Calculated properties

cobalt incorporated on aluminum sites at the Σ9 symmetric tilt GB (plane (221), rotation axis [1-10]) in CsCl-type RuAl, 1.25 solute atoms/nm²; LDA (remark: the functionals differ on the solute's moment); Co impurity moment: 0.82 μB
rutile-phase TiO2 containing 1 Dy in place of Ti and 1 F in place of O per 16 formula units, most stable of the configurations tested, unstressed, monoclinic Cm; HSE06 on r2SCAN+rVV10 geometries (remark: not checked against measurements; the rutile cell can't hold a distortion that may lower it; 4f levels left out); theoretical band-gap energy: 3.51 eV
α-cristobalite SiO2(101) at a hydroxyl coverage of 4.9 nm⁻² (one OH per silanol Si), reaction O-SiCl3* + H2O + pyridine → O-SiCl2(OH)* + pyridine·HCl (co-reactant's ligand exchange; following O-H* + SiCl4 → O-SiCl3* + HCl; the grafted Si is bonded to one O of the surface), cell area 1.63 nm²; HSE06-D3(BJ)//r2SCAN+rVV10 with a ωB97M-V cluster correction (remark: r2SCAN+rVV10 missed its lab check on barriers; a higher saddle may lie on the way; the saddle covers only a later part of the step); activation energy E_a measured from the adsorbed state: 0.25 eV; barrier height measured from the separated reactants: -1.50 eV; effective activation barrier E_eff (maximum height of any state above any preceding state, desorption included): 1.57 eV
bare Ge(100), with buckled dimers (p(2×2)), N atom (bonded to 2 H and N, and to Ge of the surface) of intact adsorbed N2H4, coverage 0.78 per nm²; r2SCAN+rVV10; interatomic distance between bonded N and H atoms: 1.02 angstrom; internuclear distance of the nitrogen-nitrogen bond: 1.45 angstrom; bond length between adsorbate N and surface Ge: 2.09 angstrom; vertical distance above the highest heavy atom of the adsorbate-free surface: 1.3 angstrom
CoSi (P213), antisite disorder, long-range order parameter 0.90, where 1 is ordered and 0 random, begun with parallel moments, atoms at rest, averaged over directions, two spin channels in parallel; r2SCAN + Kubo-Greenwood on PBEsol geometries (remark: not checked against measurements; spin mixing could raise it; unreliable and perhaps mostly an artifact, as the method gives even the perfect crystal a sizable resistivity; the host has few or slow carriers, so it may be off severalfold; this functional tends to overestimate metals' moments); ρ_0: 372 μΩ-cm
gas-phase reaction between InCl3 and GeH3 yielding InCl2 and GeH3Cl by abstraction; transition-state theory with Eckart tunneling on ωB97M-V//ωB97X-D3(BJ) (remark: overstated, as the saddle lies below the reactants); log10 P_rxn (per collision, T = 100 °C, high-pressure limit): -3.5; log10 P_rxn (per collision, T = 200 °C, high-pressure limit): -3.6; log10 P_rxn (per collision, T = 300 °C, high-pressure limit): -3.6; log10 P_rxn (per collision, T = 400 °C, high-pressure limit): -3.6
ordered Mg0.125Zn0.875Se (F-43m, cubic), Gd-on-Mg substitution (GdMg), chemically ordered alloy; HSE06; nearest-neighbour Gd–Se distance, charge state +1: 2.70 angstrom; distance of the Gd atom from the lattice site, charge +1: 0.05 angstrom
gaseous SiF2(NEt2), name: (diethylamido)difluorosilicon; G0W0@ωB97X-D3(BJ)//ωB97X-D3(BJ) (remark: not checked against measurements); binding energy of occupied level 13, counted from the highest, with levels of like energy grouped: 15.4 eV; binding energy of occupied level 14, counted from the highest, with levels of like energy grouped: 15.9 eV; binding energy of occupied level 15, counted from the highest, with levels of like energy grouped: 16.2 eV; binding energy of occupied level 16, counted from the highest, with levels of like energy grouped: 16.6 eV; binding energy of occupied level 17, counted from the highest, with levels of like energy grouped: 17.0 eV; binding energy of occupied level 18, counted from the highest, with levels of like energy grouped: 17.2 eV
(NH2 + H)/Si(100)-(2×1) with one pair on every dimer and all pairs oriented alike along the row, band of the antisymmetric C-H stretch of CH3 bonded to N (the higher in wavenumber of 2 such; 3 modes per cell) at the reacting site after the step N-H* + Hf(NEtMe)4 → N-Hf(NEtMe)3* + HNEtMe, 1.2 nm² surface cell; PBEsol (remark: the product may have lower forms); mean bond distance of the stretching bonds: 1.105 angstrom
conversion of 5 gaseous TiCl4 and 32 gaseous SiHCl3 into solid Ti5Si3, 29 gaseous SiCl4 and 16 gaseous H2; r2SCAN+rVV10//rev-vdW-DF2 (remark: this method missed its lab check, putting depositions too far uphill); electronic energy of reaction: 2.83 eV; Gibbs free energy of reaction at 200 °C and 1 bar partial pressure of each gas: 1.08 eV; Gibbs free energy of reaction at 300 °C and 1 bar partial pressure of each gas: 0.84 eV; Gibbs free energy of reaction at 400 °C and 1 bar partial pressure of each gas: 0.58 eV
AlN, defect pair of a Ca-on-Al substitution and a Hf-on-Al substitution (CaAl–HfAl), charge -1, spin 1/2, about C1 symmetry, nucleus: Al with 4 N at 1.84 to 1.93 Å, 3.07 Å from the atom with the most spin; DD-PBE0 on HSE06 geometries (remark: the isotropic part lacks core polarization); isotropic component of the aluminum-27 hyperfine interaction: -4.01 MHz; b(²⁷Al) = (A_∥ − A_iso)/2: 6.47 MHz
amorphous InGaZnO4 quenched at 3 K/ps, Ga atom (bonded to 4 O; 3.13 Å from the defect) at an O vacancy (charge +2; the missing O was bonded to 1 In and 1 Ga; nearest metals In at 2.3 Å, Zn at 2.9 Å, Ga at 3.1 Å, In at 3.2 Å and In at 3.3 Å); r2SCAN (remark: such values missed their lab check; a learned potential made the glass; includes a lasting rearrangement of the glass); ⁷¹Ga quadrupole coupling C_Q (eQV_zz/h): 21.7 MHz; quadrupolar asymmetry parameter η_Q: 0.89
amorphous 1:1:4 indium-gallium-zinc oxide, O atom (bonded to 2 In and 2 Zn at 2.02 to 2.23 Å), undefected host, quenched structure no. 6; HSE06 on r2SCAN geometries (remark: such values missed their lab check; a learned potential made the glass); ¹⁷O quadrupole coupling C_Q (eQV_zz/h): -3.38 MHz
amorphous GaZnO_x (Ga/Zn = 1/1), O atom (bonded to 1 Ga and 2 Zn; 3.09 Å from the defect) at interstitial H (charge -1; as H on metal; nearest metals Zn at 1.6 Å, Zn at 1.8 Å, Ga at 2.8 Å, Zn at 2.9 Å and Zn at 2.9 Å); r2SCAN (remark: such values missed their lab check; a learned potential made the glass; usually not the lowest form at this charge); ¹⁷O quadrupole coupling C_Q (eQV_zz/h): 3.56 MHz; quadrupolar asymmetry parameter η_Q: 0.60
Cl-loss channel forming AsCl(NiPr2)⁻ in DEA to gaseous AsCl2(NiPr2); r2SCAN-D4//ωB97X-D3(BJ) (remark: not checked against measurements); thermodynamic threshold energy at 0 K: 1.94 eV
V_N defect in the interface region of Al2SiO5 on GaN(0001), 6.2 Å into the GaN from interface 2, the N face, (000-1), of GaN against Al2SiO5, total charge +1, reaction: the N vacancy + H2 → 2 H on its cations; r2SCAN (remark: one path at one site in one model; the H2 is bound to the site; a doubtful saddle; no saddle lies above both ends; not checked against measurements); E_a,rev: 1.97 eV